Calculated properties

Crystal; Symmetry; Functional; Remark; Bulk elastic modulus [GPa]
tetragonal Bi8O8Te3S; P4/mmm, No. 123; MACE-MPA-0 (machine-learned potential); -; 87
monoclinic Sc2Sb2S3Te3; Pm, No. 6; PET-OMAD-S+D3(BJ) (machine-learned potential); -; 37
Ca6Mg2N; Fm-3m; DFT-PBEsol; -; 29
orthorhombic Ba2Co3O5; Immm, No. 71; rigid-ion Morse (force field); doubtful: it relaxed to a cell whose proportions differ from the given one's by over 8%; 94
Hf3FeRh2; P4/mmm; DFT-r2SCAN; -; 172
IrPdCoNiSi2; Pmm2; DFT-r2SCAN; -; 238
hexagonal Sc3Sn3Si2; P-62m, No. 189; PET-OMAD-S (machine-learned potential); -; 72
tetragonal WCr8; I4/mmm, No. 139; PET-OMat-S (machine-learned potential); -; 217
tetragonal NbV2Mo; P4/mmm, No. 123; PET-OMAD-S (machine-learned potential); -; 179
hexagonal Sc6FeSe2; P-62m, No. 189; DFT-PBEsol; -; 84
triclinic BaSr3Sb4H4; P1, No. 1; PET-OMat-S (machine-learned potential); -; 30
tetragonal Y2Ni4GeAs3; P-4m2, No. 115; DFT-PBEsol; -; 139
cubic SrPbAl2O6; Fm-3m, No. 225; MACE-MPA-0 (machine-learned potential); -; 129
TaRh; P4/mmm; PET-OMAD-S (machine-learned potential); -; 235
orthorhombic BaMg; Pmma, No. 51; DFT-PBEsol; -; 18
monoclinic K5RbAu2Br4; C2, No. 5; DFT-PBEsol; -; 14
orthorhombic Zr4RuRh3; Amm2, No. 38; PET-OMAD-S (machine-learned potential); -; 168
tetragonal Zr4CrZn3; P4/mmm, No. 123; DFT-PBEsol; -; 122
trigonal SrZnO2; P3_121, No. 152; rigid-ion Morse (force field); -; 86
tetragonal LiBS2; I-42d, No. 122; DFT-PBEsol; -; 73
orthorhombic AlB2PAs2; Imm2, No. 44; PET-OMAD-S (machine-learned potential); -; 112
cubic BaSrZrMnO6; F-43m, No. 216; DFT-r2SCAN; not the ground state; 177
tetragonal MgZn4Se5; I-4, No. 82; PET-OMat-S (machine-learned potential); -; 54
B3AlNAs3; Amm2; DFT-r2SCAN; -; 141